| crystal | symmetry | system | theory | result |
|---|---|---|---|---|
| monoclinic ZnAgCaCl5 | C2/c, #15 | - | r2SCAN+rVV10 | E_hull 53 meV atom⁻¹; cohesive energy per atom 3.41 eV/atom; ρ_calc 3.15 g cm⁻³ |
| Zr8Sn2Sb | C2/m | 121Sb Mössbauer spectrum | r2SCAN | Sb isomer shift relative to InSb 2.59 mm/s; eQV_zz(Sb) 2.31 mm/s; main component Vzz of the EFG tensor at Sb -5.26 ×10²¹ V/m²; ηQ(Sb) 0.72 |
| tetragonal Al4Cu2LaSi | P4/nmm, #129 | - | r2SCAN | E_form -0.47 eV/atom |
| orthorhombic CoNiBa2N2 | Pmmm, #47 | - | r2SCAN | 5d-projected local density of states at the Fermi level per eV per barium atom 0.14; 3d-projected local density of states at the Fermi level per eV per nickel atom 0.64; 3d-projected local density of states at the Fermi level per eV per cobalt atom 0.21; 2p-projected local density of states at the Fermi level per eV per nitrogen atom 0.21 |
| monoclinic ZnNiSr | C2/m, #12 | - | r2SCAN | ⟨V_Bader⟩(Sr) 20.5 Å3; ⟨V_Bader⟩(Ni) 21.1 Å3; ⟨V_Bader⟩(Zn) 22.9 Å3 |
| hexagonal SnInBa | P-6m2, #187 | - | r2SCAN | E_form -0.65 eV/atom |
| CsKGeTeS2 | C2/m | - | r2SCAN+rVV10 | electron effective mass me* at 18° from the (001) normal 1.0 m_e; effective electron mass in the b direction 1.1 m_e; effective mass of electrons at an angle of 18° to the crystallographic a axis 1.6 m_e |
| orthorhombic IrRhLa | Imma, #74 | - | r2SCAN | main component Vzz of the EFG tensor at La 1.61 ×10²¹ V/m²; ηQ(La) 0.98; abs(CQ) for La 8.02 MHz; maximum lanthanum nuclear quadrupole resonance (NQR) frequency 1.54 MHz; main component Vzz of the EFG tensor at Rh -9.78 ×10²¹ V/m²; ηQ(Rh) 0.05 |